Computed values

compound	method	remark	electron injection barrier [eV]	hole injection barrier [eV]
CaSi on ZnS(110)	r2SCAN with HSE06 band edges	this method failed a lab check: a barrier's change between two contacts on one III–V crystal; this method failed a lab check: a barrier's change between two nitrides or other such compounds on Si or Ge	0.88	2.47